We ran HSE06 on extra N atom at an interstitial site near the SiO$_{2}$/Si$_{3}$N$_{4}$ interface (5.9 Å into the amorphous Si3N4 from interface 1, bonded to 3 Si at charge +1, bonded to 3 Si at charge -1) (remark: one site in one model; this method missed its lab check) and found that its (0/-1) charge transition level above the VBM of amorphous Si$_{3}$N$_{4}$ is 1.53 eV, its (0/-1) charge transition level below the CBM of amorphous Si$_{3}$N$_{4}$ is 2.91 eV, its (0/-1) charge transition level above the VBM of amorphous SiO$_{2}$ is 3.94 eV and its (0/-1) charge transition level below the CBM of amorphous SiO$_{2}$ is 3.53 eV.